First-principles data

Within PBEsol ΔSCF on r2SCAN+rVV10 geometries, a C atom (in C4H12N2Ti; bonded to 3 H and N; one of 4 alike) of the adsorbed product of the step O-H* + O-Ti(NMe2)3* → (O)2Ti(NMe2)2* + HNMe2 (earlier: Ti(NMe2)4 binds at O-H and loses NMe2 as HNMe2) on OH-terminated anatase TiO₂(001) (4.7 terminal OH nm⁻²) (coverage 0.78 per nm²) (remark: not checked against measurements; the real surface's full reconstruction is left out; the product may have lower forms) is found to have a core-level C 1s binding-energy shift (relative to C bonded to 3 H and N in gaseous Ti(NMe2)4, a mean over 8 such atoms) of 0.12 eV.